Crystal; Symmetry; Case; Functional; Remark; Result
baddeleyite-type HfO₂; -; Ti–vacancy defect pair (TiHf–VO), charge 0, spin 1, on the O site with 3 Hf at a mean 2.08 Å, about C1 symmetry, nucleus: Ti with 6 O at 2.04 to 2.26 Å, part of the defect and with the most spin; DD-PBE0 on HSE06 geometries; "transition-metal guests' couplings missed their lab check; the orbital term is left out, and may be large"; dipolar hyperfine constant T for ⁴⁷Ti (A∥ = a_iso + 2T) 8.55 MHz
the reaction CCHCCHCO* → CHCCHC* + CO* on Co(0001); -; -; r2SCAN+rVV10//rev-vdW-DF2; "the same calculation in rev-vdW-DF2 missed its lab check; its magnetic state may differ from rev-vdW-DF2's"; activation barrier relative to the adsorbed reactant 0.69 eV
the gas-phase abstraction SiH2Cl2 + SiCl3 → SiH2Cl + SiCl4; -; -; r2SCAN-D4//ωB97X-D3(BJ); -; 298 K reaction enthalpy 7.7 kJ mol⁻¹
gas-phase ion-pair dissociation e⁻ + SiFClI → SiFI⁺ + Cl⁻ + e⁻; -; -; PBE0-D3(BJ)//ωB97X-D3(BJ); not checked against measurements; E_th (thermochemical, 0 K) 8.80 eV
W(NtBu)2(NMe2)2 adsorbed on dried amorphous SiO2, with strained, exposed Si and 1.4 free OH per nm²; -; not dissociated, surface concentration 0.34E14 cm-2; r2SCAN+rVV10; "one small patch, and a learned potential made the glass; the surface is metastable, as it has a lower form"; "shortest W(adsorbate)-O(surface) bond length 2.08 Å; shortest N(adsorbate)-Si(surface) bond length 1.86 Å; maximum change in W–N bond length upon adsorption 0.247 Å; maximum change in C–N bond length upon adsorption 0.042 Å; maximum change in C–H bond length upon adsorption -0.011 Å"
bare Cu(111) versus methylated amorphous SiO2 (a model of SiOCH), with 2.8 Si-CH3 and 1.4 OH per nm²; -; initial uptake of trichloro(cyclopentadienyl)hafnium with no inhibitor, precursor at 10 Pa; transition-state theory on r2SCAN+rVV10 (no better than guessing on published processes); "this method missed its lab check on sticking probabilities; first steps on ideal surfaces, not a film's selectivity; one patch of a glass that a learned potential made; the limits are for a further step that takes 1 s or no time; the slab may have a lower form; this approach missed its lab check on selectivity"; "lower bound on log10(r_uptake on Cu(111) / r_uptake on SiOCH) at 150 °C -0.9; lower bound on log10(r_uptake on Cu(111) / r_uptake on SiOCH) at 250 °C -3.0; lower bound on log10(r_uptake on Cu(111) / r_uptake on SiOCH) at 350 °C -4.4; upper limit of log10(R_Cu(111)/R_SiOCH) for uptake at 150 °C 2.0; upper limit of log10(R_Cu(111)/R_SiOCH) for uptake at 250 °C 2.7; upper limit of log10(R_Cu(111)/R_SiOCH) for uptake at 350 °C 3.2"
MgAl₂O₄ spinel; Fd3̄m; Cr at an interstitial site (Crᵢ), under the most favourable growth conditions for the dopant, Δμ_Cr = 0 eV relative to the elemental phase; r2SCAN with HSE06 band edges; "a lower state may be missing; the defect may not keep this charge in a larger cell; not checked against measurements"; "formation energy (charge -2, Fermi level at VBM) 23.52 eV; formation energy (charge -3, Fermi level at VBM) 30.83 eV"
H₂PO₄⁻-mediated Zr–O bond scission in the ZrO₂ model cluster Zr(OH)₃-OZr(OH)₃ in water; -; 3 additional explicit waters, etchant concentration 1 mol/L, via initial coordination of the entering group to the metal; PBE0-D3(BJ)/SMD//B3LYP-D4; "this method missed its lab check; includes the metal's uptake of water; the metal may hold too few waters; forms with a further bridge, which can be much lower, were left out"; "Gibbs free energy at 25 °C of the 3rd intermediate (bond uncleaved, newly coordinated non-aqua ligand on the metal) minus that of the isolated reactants -103.8 kJ mol⁻¹; ΔG(TS4) vs. separated reactants (Zr–O cleavage, 25 °C) -59.9 kJ mol⁻¹; Gibbs energy ΔG of the post-reactive complex relative to the reactants at infinite separation (25 °C) -67.6 kJ mol⁻¹"